formula & symmetry & system & theory & remark & ²⁷Al isotropic hyperfine coupling constant [MHz] & ²⁷Al dipolar hyperfine coupling b (A$_{∥}$ = a$_{iso}$ + 2b) [MHz] \\
\hline
alpha-Al2O3 & R-3c & Co on Al's site, charge -1, spin 3/2, about C3 symmetry, nucleus: Al with 6 O at 1.89 to 1.93 Å, 2.7 Å from the atom with the most spin & PBEsol on HSE06 geometries & the isotropic part lacks core polarization & 0.16 & 0.92 \\